Simulation summary

Calculations on BH2 adsorbed on Mo(321) with a precoverage of 3.6 N(CH3)2 nm⁻² (surface cell area 1.11 nm²) with RPBE//rev-vdW-DF2 (remark: the same calculation in rev-vdW-DF2 missed its lab check on clean surfaces; the layer rearranges into a higher form than its reference, and a lower one may exist) yield a reaction energy of formation from gaseous BH3 and gaseous H2 of -1.74 eV and an adsorption energy penalty vs. the clean surface (positive = weaker binding) of 0.56 eV.
With r2SCAN+rVV10//rev-vdW-DF2, we obtain for Mo((CH3)3CN)2(N(CH3)2) adsorbed on Si-terminated Mo5Si3(110) (remark: the same calculation in rev-vdW-DF2 missed its lab check) a formation energy relative to Mo(s), CH4(g), NH3(g) and H2(g) of 7.29 eV.
With r2SCAN+rVV10//rev-vdW-DF2, we obtain for C2H5 adsorbed on the Ir(111) surface with 1.9 preadsorbed EtCp ligands per nm² (surface cell area 1.61 nm²) (remark: the same calculation in rev-vdW-DF2 missed its lab check on clean surfaces) a reaction energy of formation from gaseous CH4 and gaseous H2 of 0.85 eV.
Calculations on V_Ge near the SiO2/Si0.25Ge0.75(001) interface (Si0.25Ge0.75 strain-relaxed) (2.1 Å deep on the Si0.25Ge0.75 side of interface 2, site with 2 Ge and 2 Si bonds, EF = E_VBM(Si0.25Ge0.75), μ from Ge) with HSE06 (remark: one site in one model; the carrier is trapped on other atoms nearby; not converged with the cell's size; not checked against measurements) yield a ΔHf (q = -1) of 2.92 eV and a ΔHf (q = -2) of 3.46 eV.
Calculations on SiFN(CH3)2 bound to the Si-terminated (210) face of HfSi (unit cell with b < c < a) with optB88-vdW//rev-vdW-DF2 (remark: the same calculation in rev-vdW-DF2 missed its lab check) yield a ΔEf (references: CH4(g), NH3(g), SiH4(g), HF(g), H2(g)) of -1.13 eV.
Calculations on Sc(MeCp) adsorbed on Sc/Si-terminated ScSi(010) (axes c < a < b) with optB88-vdW//rev-vdW-DF2 (remark: the same calculation in rev-vdW-DF2 missed its lab check) yield a formation energy (reference species: Sc(s), CH4(g), H2(g)) of 4.88 eV.
Calculations on N_i near the SiO2/Si3N4 interface (1.7 Å into the amorphous SiO2 from interface 1, bonded to 3 Si at charge +1, bonded to 2 Si at charge -3, Fermi level at the VBM of amorphous Si3N4, against N2 molecules) with HISS (remark: one site in one model; includes a wider rearrangement of the stack; its depth differs with its charge; not checked against measurements) yield a ΔHf (q = -1) of 5.63 eV.
With rev-vdW-DF2, we obtain for an adsorbed C atom on the mixed Al–Co termination of CoAl(110) in the presence of preadsorbed O (6.6 atoms nm⁻²) (surface cell area 0.91 nm²) (remark: this method missed its lab check on clean surfaces) a reaction energy of formation from gaseous CH4 and gaseous H2 of 1.41 eV and an adsorption energy penalty vs. the clean surface (positive = weaker binding) of -0.07 eV.
Calculations on Al(CH3) adsorbed on the Al/Cu-terminated (001) surface of η2-CuAl, indexed with b < c < a with optB88-vdW//rev-vdW-DF2 (remark: the same calculation in rev-vdW-DF2 missed its lab check) yield a formation energy (reference species: Al(s), CH4(g), H2(g)) of 0.12 eV.
Calculations on an O-vacancy center near the dielectric/semiconductor interface of HfO2/SiO2/s-Si0.75Ge0.25(001) (strained to Si) (2.5 Å into the amorphous SiO2 from interface 1, the upper (001) face of Si0.75Ge0.25 against SiO2, at a site bonded to 2 Si, Fermi level at the VBM of Si0.75Ge0.25, against O2 molecules) with r2SCAN (remark: one site in one model; not checked against measurements) yield a ΔHf (q = +2) of 8.87 eV, a ΔHf (q = +1) of 8.39 eV and a ΔHf (q = 0) of 5.90 eV.
Calculations on Rh(100) with adsorbed Al(CH3)Cl with RPBE//rev-vdW-DF2 (remark: the same calculation in rev-vdW-DF2 missed its lab check; some starts fell apart, so it may be short-lived) yield a formation energy relative to Al(s), CH4(g), HCl(g) and H2(g) of -1.78 eV.
Calculations on near-interface Ge_Al in an a-Al2O3/a-InGa3Zn2O8 stack (0.1 Å into the amorphous InGa3Zn2O8 from interface 1, at a site bonded to 5 O, Fermi level at the VBM of amorphous InGa3Zn2O8, against Ge and fcc Al) with HISS (remark: one site in one model; a hybrid's energy for a metal is a doubtful reference; not checked against measurements) yield a ΔHf (q = +1) of 0.59 eV.
Calculations on adsorbed CH3C(CH3)N on Al-terminated Ni2Al3(10-11) with r2SCAN+rVV10//rev-vdW-DF2 (remark: the same calculation in rev-vdW-DF2 missed its lab check) yield an E_form (ref. CH4(g), NH3(g), H2(g)) of 1.43 eV.
With r2SCAN, we obtain for self-trapped holes (a peroxide at charge +2) in amorphous In-Ga-Zn oxide (In:Ga:Zn = 5:1:3) (on atoms within a few Å of an O site at the valence band maximum, originally bonded to Zn at 1.89 Å, In at 2.07 Å, In at 2.24 Å and In at 2.24 Å, Fermi level at the CBM, relative to the perfect film) (remark: a learned potential made the glass; not checked against measurements, and a related check on crystals missed; one site in one model; the holes would rather be in the valence band) a charged-state formation energy (q = +2) of 2.11 eV.
With HISS, we obtain for a Ge vacancy near the interface of pseudomorphic Si on Si0.75Ge0.25(001) (2.1 Å into the Si0.75Ge0.25 from interface 1, at a site bonded to 4 Si, Fermi level at the VBM of Si0.75Ge0.25, against Ge) (remark: one site in one model; a nearby site is lower; a lower state of another sort isn't counted; not checked against measurements) a ΔHf (q = 0) of 4.91 eV and a ΔHf (q = -1) of 5.52 eV.
With optB88-vdW//rev-vdW-DF2, we obtain for atomic H adsorbed on Si-terminated tetragonal WSi2(112) precovered with 12.9 O per nm² (1.24 nm² cell) (remark: the same calculation in rev-vdW-DF2 missed its lab check on clean surfaces; the surface itself rearranges; may include a further rebuilding of the surface) a ΔEf (vs. H2(g)) of -0.33 eV and an adsorption energy penalty vs. the clean surface (positive = weaker binding) of 0.25 eV.
With rev-vdW-DF2, we obtain for SiHCl2 adsorbed on Si-terminated NbSi2(10-12) precovered with 7.8 CH3 per nm² (1.53 nm² cell) (remark: this method missed its lab check on clean surfaces; the surface itself rearranges; may include a further rebuilding of the surface) an E_form (ref. HCl(g), SiH4(g), H2(g)) of -1.83 eV and an adsorption energy penalty vs. the clean surface (positive = weaker binding) of 0.66 eV.
With DD-PBE0, we obtain for interstitial chlorine in amorphous indium gallium oxide (In:Ga = 1:2) (where at net charge -1 it sits as a chloride ion forming a 2.62 Å Cl–Ga bond plus 2.81 Å and 2.83 Å Cl–In bonds, electron chemical potential at the CBM, referred to (1/2)Cl2) (remark: a learned potential made the glass; not checked against measurements; one site in one model) a charged-state formation energy (q = -1) of -1.16 eV.
Calculations on Al(CH3)2 on the Al/Sc-terminated (111) surface of Al3Sc at an initial I coverage of 5.2 atoms nm⁻² (surface cell area 1.16 nm²) with RPBE//rev-vdW-DF2 (remark: the same calculation in rev-vdW-DF2 missed its lab check on clean surfaces; the layer rearranges into a higher form than its reference, and a lower one may exist) yield a formation energy (reference species: Al(s), CH4(g), H2(g)) of 1.62 eV and an adsorption energy penalty vs. the clean surface (positive = weaker binding) of 0.70 eV.
Calculations on an O vacancy near the interface of orthorhombic Hf0.5Zr0.5O2(100) on amorphous Al2O3 (2.3 Å into the amorphous Al2O3 from interface 1, at a site bonded to 3 Al, Fermi level at the VBM of orthorhombic Hf0.5Zr0.5O2, against O2 molecules) with HISS (remark: one site in one model; not checked against measurements) yield a ΔHf (q = +1) of 2.69 eV and a ΔHf (q = 0) of 7.02 eV.
Calculations on O interstitial in amorphous In-Ga-Zn-O (In:Ga:Zn = 4:1:1) (site hosting a peroxide (O–O) dimer at q = 0, O neighbours In at 2.15, 2.37 Å and O neighbours In at 2.15, 2.28, 2.38 Å, n-type limit with EF at the CBM, O chemical potential from ½O2) with r2SCAN (remark: a learned potential made the glass; not checked against measurements, and a related check on crystals missed; a single hole may be bound too weakly; one site in one model; includes a lasting rearrangement of the glass) yield a charged-state formation energy (q = -1) of 0.11 eV.
With HISS, we obtain for Si_C near the nitrided SiO2/4H-SiC(11-20) interface (5.3 Å into the 4H-SiC from interface 2, at a site bonded to 4 Si, Fermi level at the VBM of 4H-SiC, against Si and graphite) (remark: one site in one model; not checked against measurements) a ΔHf (q = +2) of 4.00 eV, a ΔHf (q = +1) of 3.91 eV and a ΔHf (q = 0) of 4.31 eV.
With RPBE//rev-vdW-DF2, we obtain for adsorbed SiH3SiH2 on the mixed Ni/Si-terminated (111) surface of NiSi with an ethylcyclopentadienyl (EtCp) precoverage of 1.9 per nm² (surface cell area 1.54 nm²) (remark: the same calculation in rev-vdW-DF2 missed its lab check on clean surfaces) a reaction energy of formation from gaseous SiH4 and gaseous H2 of -0.26 eV.
Calculations on Zr(CH3O)(MeCp) adsorbed on Si-terminated ZrSi2(021) (axes c < a < b) with r2SCAN+rVV10//rev-vdW-DF2 (remark: the same calculation in rev-vdW-DF2 missed its lab check) yield a formation energy relative to Zr(s), CH4(g), H2O(g) and H2(g) of 3.55 eV.